MoP (space group P-6m2), unsupported Ø 1.21 nm nanowire with [2-1-10] axial orientation, made, 26 atoms/cell, cell formula Mo13P13, 300 K, I ∥ wire axis; RPBE on rescaled r2SCAN geometries (remark: not checked against measurements; functionals differ widely on its moments; the k-mesh may miscount a channel); ballistic conductance (Fermi level shifted by -0.2 eV): 7.07 G₀; ballistic conductance (Fermi level shifted by -0.1 eV): 7.37 G₀; ballistic conductance (Fermi level shifted by +0.1 eV): 6.67 G₀; ballistic conductance (Fermi level shifted by +0.2 eV): 6.33 G₀
tetragonal P4mm KNbO3(001) ferroelectric capacitor with Au(001) electrodes under short-circuit boundary conditions, 17 cation planes thick, ending in KO, fcc Au strained to fit the film, abrupt single-domain model; PBEsol on r2SCAN+rVV10 geometries (remark: the same calculation in r2SCAN+rVV10 missed its lab check; a band edge is near the Fermi level in r2SCAN+rVV10, so carriers may spill into the film; includes any change in the interface's bonding); change in the electron barrier on polarization switching (pointing away from the electrode minus toward it): 0.33 eV